Computed values

DFT (r2SCAN) predicts that a trivalent carbon defect bonded to three silicon atoms near the interface of SiO₂ on the polar faces of 4H-SiC (0.8 Å into the 4H-SiC from interface 2, the C face, (000-1), of 4H-SiC against SiO2, total charge 0, reaction: C• + H2 → C-H + H) (remark: one path at one site in one model; the H2 is bound to the site; the released atom ends up bonded, not free; the same calculation in HSE06 missed its lab check) has a reverse barrier of 0.93 eV.

rev-vdW-DF2//r2SCAN+rVV10 gives the etch step *OH + *OH → *O + H2O(g) (H2O forming from OH and a neighbouring OH; once the site has reacted with 2 HBr) on bare tetragonal SrTiO3(001), SrO-ended (1.21 nm² cell) (remark: not checked against measurements; a higher saddle may lie on the way; the initial surface may have a lower form; the product is barely a minimum; the saddle covers only a later part of the step; the saddle covers only part of the step) a barrier for the reverse step, starting from the adsorbed products of 0.01 eV.